Simulation summary

## CrFeB in Fmmm
r2SCAN results
density of states at the Fermi level: 0.45 per eV per atom

## C8H14Cu2N6O5 in C2/c, No. 15
r2SCAN+rVV10 results
ΔE_hull: 168 meV atom⁻¹
cohesive energy E_c: 4.55 eV per atom
crystallographic density D_x: 2.16 g cm⁻³